## Cd13Br24 [P-3]
r²SCAN+rVV10 results
total magnetic moment per atom: 0.00 Bohr magnetons per atom

## ZnGa2GeAs4 [I-42m]
AFQMC on cohesion (against r²SCAN) results
cohesive energy correction ΔE_coh from AFQMC: 0.06 eV per atom

## BiGaO3 [R3c]
optB86b-vdW results
ΔH_f: -1.64 eV per atom

## BF3·HF [P-1]
r²SCAN+rVV10 results
calculated density: 2.23 g/cc
energy above the lowest-energy combination of other phases: 26 meV per atom
cohesive energy: 4.54 eV per atom

## Os2TiGe [Fm-3m]
r²SCAN results
total magnetic moment per atom: 0.00 Bohr magnetons per atom

## Cr3WN4 [P-6m2]
r²SCAN results
ΔH_f: -0.45 eV per atom

## Ba3O2(O2) [Pnnm]
r²SCAN results
mean atomic volume: 19.5 Å³/atom

## Au2Ir2Te5 [P21/m]
r²SCAN+rVV10 results
mean atomic volume: 23.8 Å³/atom